## a Ge dangling bond (backed by two Si and one Ge) with added F near the interface of SiO2 on relaxed Si0.5Ge0.5(001), 0.6 Å into the Si0.5Ge0.5 from interface 2
HSE06 results
remark: one site in one model; the site was built around H, so may be tight; a lower structure may be missing; not checked against measurements
F binding energy (positive if bound) relative to interstitial F 8.8 Å into Si0.5Ge0.5, Fermi level at the Si0.5Ge0.5 VBM: 1.49 eV
binding energy of F (positive for bound) referenced to the F interstitial 8.8 Å deep in Si0.5Ge0.5, EF at midgap of Si0.5Ge0.5: 1.95 eV
Eb (positive = bound) vs. F_i at 8.8 Å depth in Si0.5Ge0.5, EF = E_CBM of Si0.5Ge0.5: 1.08 eV